Computed values

compound, space group, case, theory, result
SiTi, -, "(100) film, ~10 Å thick, outermost Si replaced by V", SCAN, electronic density of states near the Fermi level (within about 0.2 eV) 0.948 states/eV per atom
(100)-oriented α-Ge₂Mo surface, -, 6.3 Å slab, DFT (PBEsol), electronic density of states near the Fermi level (within about 0.2 eV) 0.648 states/eV per atom
tetragonal Al₂CuMn, "P4/mmm, tetragonal", -, DFT (PBE), electronic density of states near the Fermi level (within about 0.2 eV) 0.395 states/eV per atom; mean Fermi speed 4.524 10⁵ m/s; spin polarization P close to the Fermi level 2.19 %; maximum site-projected spin moment 2.272 μ_B
AgIn, P3m1, "(11-20) surface, 6.5 Å film", optB88-vdW, electronic density of states near the Fermi level (within about 0.2 eV) 0.376 states/eV per atom